DFT results

1. CrPt6Ge (#121): DFT-PBE average volume per atom 15 Å³/atom